Calculations on CoLiSi (space group Pnma) with r2SCAN meta-GGA yield a D_calc of 4.79 g/cm³, a formation energy ΔE_cp relative to the most competing phases of 161 meV per atom, an atomization energy per atom of 3.86 eV/atom and a DOS at E_F of 0.25 per eV per atom.
With r2SCAN+rVV10, we obtain for CuSnOF7 (space group P4mm) a D_calc of 3.98 g/cm³, a formation energy ΔE_cp relative to the most competing phases of 245 meV per atom and an atomization energy per atom of 3.44 eV/atom.
With r2SCAN0, we obtain for Ca7La2TbYO9 (space group Cmmm) a D_calc of 4.95 g/cm³ and a formation energy ΔE_cp relative to the most competing phases of 59 meV per atom.
Calculations on Cr3SrO4 (space group Pm-3n) with r2SCAN+U yield a D_calc of 5.28 g/cm³ and a formation energy ΔE_cp relative to the most competing phases of 150 meV per atom.
With r2SCAN meta-GGA, we obtain for Zn3Mn2V5 (space group P4/mmm) a D_calc of 6.77 g/cm³, a formation energy ΔE_cp relative to the most competing phases of 76 meV per atom, an atomization energy per atom of 3.49 eV/atom and a DOS at E_F of 0.40 per eV per atom.
Calculations on NiPd2O5 (space group Cmcm) with r2SCAN+U yield a D_calc of 6.61 g/cm³, a formation energy ΔE_cp relative to the most competing phases of 140 meV per atom and a DOS at E_F of 0.31 per eV per atom.
With r2SCAN meta-GGA, we obtain for RuCoV2As2 (space group P21/m) a D_calc of 8.27 g/cm³, a formation energy ΔE_cp relative to the most competing phases of 26 meV per atom and an atomization energy per atom of 4.79 eV/atom.
Calculations on Pt2CuHg2 (space group I4/mmm) with r2SCAN meta-GGA yield a D_calc of 16.69 g/cm³, an atomization energy per atom of 3.25 eV/atom and a DOS at E_F of 0.344 per eV per atom.
Calculations on MgAl2Se4 (space group Pnma) with r2SCAN+rVV10 yield a D_calc of 4.19 g/cm³, a formation energy ΔE_cp relative to the most competing phases of -16 meV per atom and an atomization energy per atom of 4.02 eV/atom.
With r2SCAN meta-GGA, we obtain for Mg2O (space group P21/m) a D_calc of 2.64 g/cm³, a formation energy ΔE_cp relative to the most competing phases of 57 meV per atom, an atomization energy per atom of 4.01 eV/atom and a DOS at E_F of 0.13 per eV per atom.
Measurements on Ca3N2 (β) find a density of 2.64 g/cm³ (X-ray). With r2SCAN meta-GGA, we obtain for β-calcium nitride a D_calc of 2.72 g/cm³, a formation energy ΔE_cp relative to the most competing phases of 17 meV per atom and an atomization energy per atom of 4.10 eV/atom.
In the lab, InSe (phase not stated) shows a density of 5.55 g/cm³. With r2SCAN+rVV10, we obtain for indium monoselenide (space group I4/m) a D_calc of 5.13 g/cm³, a formation energy ΔE_cp relative to the most competing phases of 39 meV per atom and an atomization energy per atom of 3.29 eV/atom.
With r2SCAN meta-GGA, we obtain for MgLiCsH4 (space group Pm) a D_calc of 2.62 g/cm³, a formation energy ΔE_cp relative to the most competing phases of 25 meV per atom and an atomization energy per atom of 2.25 eV/atom.
Calculations on InGeSi (space group P-3m1) with r2SCAN meta-GGA yield a D_calc of 5.07 g/cm³.
Calculations on BeGe2P2 (space group P-4) with r2SCAN+rVV10 yield a D_calc of 3.91 g/cm³, a formation energy ΔE_cp relative to the most competing phases of 27 meV per atom and an atomization energy per atom of 4.07 eV/atom.
Calculations on V6Mg7CaO14 (space group R-3) with r2SCAN+U yield a D_calc of 4.43 g/cm³ and a formation energy ΔE_cp relative to the most competing phases of 24 meV per atom.
Calculations on Mn3Y2P4 (space group C2/m) with r2SCAN+rVV10 yield a D_calc of 4.29 g/cm³, a formation energy ΔE_cp relative to the most competing phases of 57 meV per atom, an atomization energy per atom of 4.80 eV/atom and a DOS at E_F of 0.08 per eV per atom.
Calculations on ditungsten trinitride (space group P63/mcm) (ISPIN = 1) with r2SCAN meta-GGA yield a D_calc of 12.63 g/cm³, an atomization energy per atom of 6.63 eV/atom and a DOS at E_F of 0.03 per eV per atom.
Calculations on Co3CuO4 (space group C2) with r2SCAN+U yield a D_calc of 6.51 g/cm³.
With r2SCAN+rVV10, we obtain for MoFeBiYO7 (space group Cc) a D_calc of 6.79 g/cm³, a formation energy ΔE_cp relative to the most competing phases of 83 meV per atom and an atomization energy per atom of 5.68 eV/atom.
With r2SCAN+U, we obtain for CrMgF7 (space group Imma) a D_calc of 2.81 g/cm³ and a formation energy ΔE_cp relative to the most competing phases of 25 meV per atom.
Measurements on Fe3Al (DO3, Fm-3m) find a density of 6.72 g/cm³ (listed for Cr-containing Fe3Al (about 5% Cr, minor Mo, Nb, Zr, B)). Calculations on triiron aluminide (space group Pm-3m) with r2SCAN meta-GGA yield a D_calc of 6.60 g/cm³, a formation energy ΔE_cp relative to the most competing phases of 74 meV per atom, an atomization energy per atom of 4.51 eV/atom and a DOS at E_F of 0.79 per eV per atom.
With r2SCAN meta-GGA, we obtain for MoZn4N4 (space group P1) a D_calc of 6.08 g/cm³, a formation energy ΔE_cp relative to the most competing phases of 38 meV per atom, an atomization energy per atom of 3.69 eV/atom and a DOS at E_F of 0.04 per eV per atom.
When MgSiO3 (enstatite, Pbca) is measured, the density is 3.209 g/cm³ (298 K, given as specific gravity). Calculations on magnesium metasilicate (space group C2/m) with r2SCAN meta-GGA yield a D_calc of 3.34 g/cm³, a formation energy ΔE_cp relative to the most competing phases of 42 meV per atom and an atomization energy per atom of 6.01 eV/atom.